formula & symmetry & theory & remark & energy release (−ΔE) on reactive uptake of O$_{2}$ [eV per molecule] \\
\hline
PtRuP$_{4}$ & P2$_{1}$, monoclinic & r2SCAN+rVV10 & the crystal is unstable & 5.77 \\
Ga$_{3}$Zn$_{2}$Cu$_{3}$S$_{8}$ & P$\bar{4}$, tetragonal & r²SCAN & the crystal is unstable & 4.08 \\
Sn$_{2}$MgAs$_{2}$ & I4$_{1}$/amd, tetragonal & r2SCAN+rVV10 & the crystal is unstable & 10.72 \\
PbIn2S4 & Cmcm & r²SCAN & the crystal is unstable & 4.16 \\